Simulation summary

ScPdCuNi3 (R3m, no. 160); PET-OMat-S (machine-learned potential); bulk modulus: 154 GPa
Si (elemental silicon), (3 1 1) face, film thickness: 6.6 Å, termination: H; DFT-HSE06; calculated smallest direct gap: 2.614 eV; surface energy relative to the bulk and H2 molecules: 0.338 J/m²; vs expt.: bulk Si (Fd-3m): smallest direct gap = 3.4 eV (298 K, at Γ)
CaLaAuSn (F-43m, no. 216), neutral calcium-on-tin antisite defect, pure-element reservoirs, 32-atom supercell; MS1 (remark: doubtful: it includes the strain energy of another functional's geometry); defect formation energy: 1.9 eV
Sc2InS4 (I4_1/amd, no. 141), substitutional oxygen impurity at the sulfur site, 1 out of 16; DFT-r2SCAN; substitution energy: -2.5 eV